Simulation summary

Compound & Case & Functional & Remark & Result \\
\hline
2H-MoS2:Nb (P63/mmc, [Nb] = 5.8×10²⁰ cm⁻³, 3.12% of Mo sites) & bulk layered material, ordered neutral dopants, lattice constants fixed at pristine r2SCAN+rVV10 values, SOC neglected & LAK on r²SCAN+rVV10 geometries & not checked against measurements & Fermi velocity relative to that of the undoped band, corrected for supercell zone folding 0.98; retained spectral weight (unfolded band, Fermi surface) 86 %; fraction of the band's weight on niobium at the Fermi surface 4.5 %; fraction of the band on the replaced host atom prior to doping, at the Fermi surface 2.1 % \\
Zn2SnO4 (P4122) with 6.25% Ga substitution for Zn (1.5×10²¹ cm⁻³) & neutral impurity under periodic boundary conditions, site surrounded by 6 O, site-symmetry group 2, cell held at the undoped r2SCAN lattice, without spin-orbit coupling & TASK on r²SCAN geometries & not checked against measurements; another form is close in energy, and other methods may prefer it & Fermi velocity relative to that of the undoped band, corrected for supercell zone folding 1; retained spectral weight (unfolded band, Fermi surface) 99 %; fraction of the band's weight on gallium at the Fermi surface 1.7 %; fraction of the band on the replaced host atom prior to doping, at the Fermi surface 0.9 % \\
MgZnO2(Pmc21):In_Zn 12.5%, 2.6×10²¹ cm⁻³ & atomically ordered alloy, neutral dopants on a regular lattice, r2SCAN cell of the dopant-free crystal, SOC off & TASK on r²SCAN geometries & not checked against measurements; the mass is rough, as the band is strongly mixed & Fermi velocity relative to that of the undoped band, corrected for supercell zone folding 0.95 \\
3C-SiC (F-43m) with Mg on 1.56% of the Si sites (7.6×10²⁰ cm⁻³) & periodic array of neutral dopants, at the undoped r2SCAN lattice, no spin-orbit coupling & r²SCAN & not checked against measurements & band velocity relative to the undoped band's, corrected for the dopant array's band folding, valence band, at the level one hole per dopant would reach 0.82; fraction of spectral weight preserved in the unfolded valence band at the energy that one hole per impurity atom would reach 69 %; Mg share of the valence band at the Fermi level for one hole per dopant 1.1 %; percentage of valence-band character on the replaced atom in the pristine host at the Fermi energy set by one hole per dopant 0.4 % \\